DFT results

We ran HSE on MgNiCuZn (space group F-43m, no. 216) (P = 7.5 GPa) and found that its softest optical mode frequency at q = 0 (negative if unstable) is 152.5 cm-1.
We ran r²SCAN on AlScN2 (space group C2/m, no. 12) ((100) biaxial strain, ε = -3%) and found that its softest optical mode frequency at q = 0 (negative if unstable) is 204.0 cm-1, its average ε∞ is 7.218 and its directionally averaged long-wavelength refractive index is 2.687.